Crystal, Case, Theory, Remark, Activation energy Ea (reference: reactants adsorbed separately) [eV]
the reaction Al(N(CH3)2)3* + Ti(CH3)Cl3* → Al(N(CH3)2)3Cl* + Ti(CH3)Cl2* on Al-terminated γ-TiAl(110), -, RPBE//rev-vdW-DF2, -, 1.20
cyclo[C(CHCH)CHCHCHCHCH](ads) + O(ads) → cyclo[C(CHCH)CCHCHCHCH](ads) + OH(ads) on Ru(10-15), -, r2SCAN+rVV10//rev-vdW-DF2, the same calculation in rev-vdW-DF2 missed its lab check, 1.72
reaction Mo(N(CH3)2)3(NH)* + H* → Mo(N(CH3)2)2(NH)* + HN(CH3)2* on Mo/N-terminated β-Mo2N(001), -, optB88-vdW//rev-vdW-DF2, "the same calculation in rev-vdW-DF2 missed its lab check; the saddle is only one stage's, and another may be higher; DFT didn't follow the whole path", 1.32
surface reaction Rh(PF₃)₂(ads) + AlH₃Cl(ads) → RhH(PF₃)₂(ads) + AlH₂Cl(ads) on Al/Rh-terminated RhAl(110), -, r2SCAN+rVV10//rev-vdW-DF2, "the same calculation in rev-vdW-DF2 missed its lab check; only an estimate, as no saddle converged", 1.86
the reaction TaNI* + H* → TaN* + HI* on N-terminated ε-TaN(10-11), -, RPBE//rev-vdW-DF2, "only an estimate, as no saddle converged", 2.94
elementary step Al(CH₃CH(CH₂)CH₃)2* + TiBr₄* → Al(CH₃CH(CH₂)CH₃)2Br* + TiBr₃* over Al₃Ti(110) with Al termination, -, optB88-vdW//rev-vdW-DF2, "the same calculation in rev-vdW-DF2 missed its lab check; the program warned about an electronic state; close to its periodic image, so may depend on the cell's size; further bonds break past the saddle", 0.47
reaction of adsorbed HI with adsorbed O to give adsorbed OH and adsorbed I on the Si-terminated (112) surface of tetragonal MoSi₂, -, RPBE//rev-vdW-DF2, the surface itself rearranges, 0.04
elementary step WCl₆* + Zn* → WCl₅* + ZnCl* on W(110), -, rev-vdW-DF2, "this method missed its lab check; only an estimate, as no saddle converged", 0.01
reaction Ir(hfac)* + O* → Ir* + CF3C(O)2CHC(CF3)O* on Ir(211), hfac: hexafluoroacetylacetonate, optB88-vdW//rev-vdW-DF2, "the same calculation in rev-vdW-DF2 missed its lab check; the barrier may be too low, as DFT didn't follow the whole path; a much lower path may exist", 1.98
elementary step CH₃OH* + F* → CH₃O* + HF* on Mo(110), -, optB88-vdW//rev-vdW-DF2, the same calculation in rev-vdW-DF2 missed its lab check; a lower minimum lies just before the saddle, 0.45
reaction NH* + O* → OH* + N* on Ni/Si-terminated NiSi(010) (axes b < a < c), -, r2SCAN+rVV10//rev-vdW-DF2, the same calculation in rev-vdW-DF2 missed its lab check, 1.70
elementary step CHC* + O* → C2* + OH* on Rh(211), -, r2SCAN+rVV10//rev-vdW-DF2, the same calculation in rev-vdW-DF2 missed its lab check; the slab's lower magnetic state isn't used, 2.11
reaction TiCl4* + Si* → TiCl3* + SiCl* on Si-terminated C54-TiSi2(111), -, RPBE//rev-vdW-DF2, the surface itself rearranges, 0.55
the reaction HfNBr* + H* → HfN* + HBr* on Hf/N-terminated HfN(100), -, optB88-vdW//rev-vdW-DF2, "the same calculation in rev-vdW-DF2 missed its lab check; the program warned about an electronic state; freeing the products takes more than this barrier; only an estimate, as no saddle converged; a reactant or product has no intact minimum", 3.20
elementary step CH₃* + O* → CH₂* + OH* on Pt(111), -, rev-vdW-DF2, this method missed its lab check, 1.46
Ta(CH₃O)* + H* → Ta* + CH₃OH* step on the Si-terminated (10-12) facet of TaSi₂, -, r2SCAN+rVV10//rev-vdW-DF2, "the same calculation in rev-vdW-DF2 missed its lab check; the saddle is only one stage's, and another may be higher; DFT didn't follow the whole path", 2.50
elementary step CHNC(CH₃)NC* + O* → CNC(CH₃)NC* + OH* on Ni(111), -, rev-vdW-DF2, this method missed its lab check, 1.06
Si₂H₆(a) + Br(a) → SiH₃SiH₂(a) + HBr(a) on Mo₃Si(110) (Si-terminated), -, r2SCAN+rVV10//rev-vdW-DF2, the same calculation in rev-vdW-DF2 missed its lab check; an adsorbate has partly split, 1.00
cyclo[C(O)CH₂CHCHCHCHCH₂CH](ads) + O(ads) → cyclo[C(O)CH₂CHCHCHCHCHCH](ads) + OH(ads) on Cu(111), -, optB88-vdW//rev-vdW-DF2, the same calculation in rev-vdW-DF2 missed its lab check, 0.42
reaction CoCp2* + O* → Co(cyclo[CCHCHCHCH])(Cp)* + OH* on Co(0001), -, rev-vdW-DF2, this method missed its lab check, 0.79
elementary step SiN(CH₃)₂* + H* → HN(CH₃)₂* + Si* on CoSi(100) with mixed Co/Si termination, -, optB88-vdW//rev-vdW-DF2, "the same calculation in rev-vdW-DF2 missed its lab check; the saddle is only one stage's, and another may be higher; DFT didn't follow the whole path", 0.78
the reaction NH3* + F* → NH2* + HF* on Al-terminated RuAl(100), -, RPBE//rev-vdW-DF2, a lower minimum lies just before the saddle, 1.70
reaction Co(Me-amd)2* + H* → Co(Me-amd)* + HMe-amd* on Si-terminated CoSi2(111), "HMe-amd: N,N'-dimethylacetamidine, Me-amd: N,N'-dimethylacetamidinate", r2SCAN+rVV10//rev-vdW-DF2, the same calculation in rev-vdW-DF2 missed its lab check, 0.87